Computed values

formula & case & theory & remark & result \\
\hline
SiF$_{3}$-NHSiH$_{3}$ + F⁻ in water, first intermediate of Si-N bond cleavage (cluster model of silicon nitride) & 4 further explicit waters, etchant at 1 mol/L, associative path; at this point: adduct & B3LYP-D4/C-PCM & - & Si-N distance (bond to the leaving group) 1.713 Å \\
HCl-covered tetragonal SrTiO$_{3}$(001), SrO-terminated, at 7.4 HCl per nm², starting from the bare surface & 1.21 nm^2 surface supercell & HSE06//r²SCAN+rVV10 & a rebuilt layer, which a real surface needn't reach & highest occupied level of the slab's upper half (relative to vacuum) -7.32 eV; lowest unoccupied level of the slab's upper half (relative to vacuum) -3.74 eV \\